DFT results

Compound  Case  Functional  Remark  O-Si bond distance [Å]  Bond length between surface O and adsorbate Si [Å]
SiO₂ (amorphous, 4.1 surface OH per nm²)  surface O atom (bonded to Si, and to Si of the adsorbate; 0.4 Å below the adsorbate-free surface's top heavy atom) beside the adsorbed product of the step O-H* + Si2Cl6 → O-Si(SiCl3)Cl2* + HCl (SiCl3 = trichlorosilyl), adsorbate coverage of 0.69 per nm²  r2SCAN+rVV10  one small patch, and a learned potential made the glass; the surface is metastable, as it has a lower form; the product may have lower forms  1.62  1.61